First-principles data

1. rhombohedral Na₂Sr₃LaCuZn₄GeSi₄ (R3m): r2SCAN+rVV10 ΔEf -0.5 eV per atom
2. hexagonal Nb₅Ge₃C (P6₃/mcm): r2SCAN+rVV10 ΔEf -0.6 eV per atom
3. Sc3RuC4 (Immm): r²SCAN ΔEf -0.6 eV per atom
4. tetragonal MoIn₃₂Sn₁₅Te₁₆ (P-4): r2SCAN+rVV10 ΔEf -0.1 eV per atom
5. orthorhombic SiNCl (Pca2₁): r2SCAN+rVV10 ΔEf -1.4 eV per atom
6. Zn4PSeSBr (I-4): r²SCAN ΔEf -0.7 eV per atom
7. orthorhombic Au₁₇InAl₁₈S₃₆ (Amm2): B3LYP ΔEf -0.9 eV per atom
8. monoclinic Zn₄V₂O₉ (P2₁): HSE ΔEf -2.0 eV per atom
9. Fe2(SeO3)2(SeO4) (C2/c): r2SCAN+U ΔEf -1.1 eV per atom
10. orthorhombic Ta₅Ni₁₃Pd₂ (Pmmn): r²SCAN ΔEf -0.3 eV per atom
11. trigonal Rb₂Na₄Ba₆Sr₃Te₁₂ (P-3m1): rev-vdW-DF2 ΔEf -1.5 eV per atom
12. tetragonal KCa₂Ni₂Ru₄P₆ (I4/mmm): r²SCAN ΔEf -0.9 eV per atom
13. Ba2GeSiN4 (Cmc21): r²SCAN ΔEf -0.7 eV per atom
14. triclinic V₂WS₄ (P-1): r²SCAN ΔEf -1.1 eV per atom
15. monoclinic Na₂IrO₃ (C2/m): r²SCAN ΔEf -1.4 eV per atom
16. orthorhombic NbAs (Pmmn): r²SCAN ΔEf -0.8 eV per atom
17. RuO2 (Pbcn): r²SCAN ΔEf -1.1 eV per atom; vs experimental value: RuO2 (tetragonal, P42/mnm): formation enthalpy = -305 kJ/mol (298 K)
18. Pt8Cu4Pb (I4/mmm): r²SCAN ΔEf 0.0 eV per atom
19. triclinic ordered MgIn₀.₇₅Al₁.₂₅S₄ (P-1): r2SCAN+rVV10 ΔEf -1.3 eV per atom
20. orthorhombic In₂WO₆ (P2₁2₁2₁): r²SCAN ΔEf -2.0 eV per atom
21. cubic Na₃Dy₄Cu₂₄ZnO₃₂ (I23): r2SCAN+U ΔEf -1.4 eV per atom
22. cubic Ni₂ZnGa (Fm-3m): r²SCAN ΔEf -0.3 eV per atom
23. orthorhombic Ti₄VN₅ (Immm): r²SCAN ΔEf -1.8 eV per atom
24. Ca2PbO4 (Pbam): r²SCAN ΔEf -2.4 eV per atom
25. Ti2VO5 (C2/c): r2SCAN+U ΔEf -3.0 eV per atom
26. monoclinic Ti₂O₃ (Cc): r2SCAN+U ΔEf -3.1 eV per atom; vs experimental value: Ti2O3 (β, R-3c): formation enthalpy = -1520.9 kJ/mol (298 K)
27. tetragonal Gd₃Mg₂Si₃O₁₁N (I-4): r²SCAN ΔEf -3.2 eV per atom
28. rhombohedral Cd₂O(O₂) (R-3m): r²SCAN ΔEf -0.9 eV per atom
29. K4Ba8SbAs3O4 (P1): r2SCAN+rVV10 ΔEf -1.7 eV per atom
30. orthorhombic Li₂MgBr₄ (Fmmm): r2SCAN+rVV10 ΔEf -1.7 eV per atom
31. tetragonal ordered Sn₀.₁Ge₀.₉ (I-4): r²SCAN ΔEf 0.0 eV per atom
32. hexagonal CuSb (P6₃/mmc): r²SCAN ΔEf 0.0 eV per atom